DFT results

ThTi2O6 [C2/m] by r2SCAN -> calculated smallest direct gap 3.69 eV, calculated band gap with SOC 3.38 eV
C9H8AgN5O3S2 [P2_1] by HSE06 -> calculated smallest direct gap 3.96 eV, calculated band gap with SOC 3.90 eV
C20H32MnN6O12 [P-1] by HSE06 -> calculated smallest direct gap 3.56 eV
Sr2ZnBiP [P2_1/m] by r2SCAN+rVV10 -> calculated smallest direct gap 0.69 eV, calculated band gap with SOC 0.43 eV
NaLi8NSe3 [Pm-3m] by HSE06 -> calculated smallest direct gap 3.18 eV, calculated band gap with SOC 3.13 eV
MgIn2S4 (magnesium thioindate) [P-1] by HSE06 -> calculated smallest direct gap 2.79 eV, calculated band gap with SOC 2.66 eV
monoclinic ilvaite CaFe3Si2O8(OH) by HSE06 -> calculated smallest direct gap 1.67 eV
YVF7 [P2_1/c] by HSE06 -> calculated smallest direct gap 3.35 eV